First-principles data

La2ScFeO6 (space group P-6m2) | r²SCAN | average volume per atom: 18.1 Å³ per atom
TiGe (space group P213) | PET-OMat-S (machine-learned potential) | average volume per atom: 16.5 Å³ per atom
KTlCdZrS4 (space group I222) | r²SCAN | average volume per atom: 25.9 Å³ per atom
YInAl2O6 (space group Cm) | GGA-PBEsol | average volume per atom: 11.3 Å³ per atom